Simulation summary

We ran DFT-PBEsol on Pd3CoPtNi5 [Pm] and found that its magnetization M is 0.67 μB per atom.
When Ca4AgTiN2 [No. 38] is calculated with SOGGA, the magnetization M is 0.38 μB per atom.
We ran HSE03 on Mn2SnAl [P4/mmm] and found that its magnetization M is 1.71 μB per atom.
When Sr2La2CoW2O12 [R-3m] is calculated with DFT-PBEsol, the magnetization M is 0.16 μB per atom.
When NbVPt6 [No. 123] is calculated with MVS, the magnetization M is 0.28 μB per atom.
When Co3PtNi2 [No. 10] (+2.25% axial strain in the [010] direction) is calculated with DFT-r2SCAN, the magnetization M is 1.28 μB per atom.
We ran mBEEF on IrPtNiGa [No. 129] and found that its magnetization M is 0.37 μB per atom.
When CrNi6Si [No. 123] is calculated with PBEsol+SOC, the magnetization M is 0.23 μB per atom.
When CoAg3 [Pm-3m] is calculated with DFT-PBEsol (remark: doubtful), the magnetization M is 0.35 μB per atom.
When Co4PtNi4 [I4/mmm] (-2.4% uniaxial strain along [100]) is calculated with DFT-r2SCAN, the magnetization M is 1.18 μB per atom.
When BaInVF6 [P3m1] (spins 120° spiral) is calculated with DFT-PBEsol, the magnetization M is 0.00 μB per atom.
When Fe14CoCd [No. 65] (under biaxial strain of -1.2% in the (001) plane) is calculated with DFT-PBEsol, the magnetization M is 2.08 μB per atom.